First-principles data

At the PBEsol ΔSCF on r2SCAN+rVV10 geometries level, a C atom (in C9H24HfN3; bonded to 3 H and N; one of 3 alike) of the adsorbed product of the step O-H* + Hf(NEtMe)4 → O-Hf(NEtMe)3* + HNEtMe on hydroxylated (-111) surface of monoclinic HfO2 with 2.3 terminal and 2.3 bridging OH groups per nm² (at a coverage of 0.76/nm²) (remark: not checked against measurements; the product may have lower forms) shows a C 1s CLS referenced to C bonded to 3 H and N in free Hf(NMeEt)4, average of 4 like atoms of -0.12 eV.

According to rev-vdW-DF2, the surface reaction CH3CH(CH3)OH(ads) → CH3C(CH3)OH(ads) + H(ads) on Cp-covered Mo(110) (2.3 Cp nm⁻²) (in-plane cell area 1.75 nm²) (remark: this method missed its lab check on clean surfaces' barriers; any barrier to entering the layer is left out) has an apparent activation energy relative to the gas-phase reactant of 0.13 eV.

At the r2SCAN+rVV10 level, the band of the twist of CH2 bonded to two C (mixed with the rock of CH2 bonded to C and N; the lower in wavenumber of 2 such; one mode per cell) at the reacting site after the step O-H* + SiMe3(NC4H8) → O-SiMe2(NC4H8)* + CH4 on SiO2(101) (α-cristobalite, 4.9 single silanols/nm²) (in-plane cell area of 1.6 nm²) (remark: not checked against measurements; the product may have lower forms) shows a per-cell infrared absorption intensity for light polarized normal to the surface of 0.3 km/mol.

According to binary-encounter-Bethe (BEB) theory on G0W0 levels//ωB97X-D3(BJ), gaseous SnHBr2 (name: dibromohydridotin) (remark: not checked against measurements) has an electron energy at the peak of the ionisation cross section of 56 eV.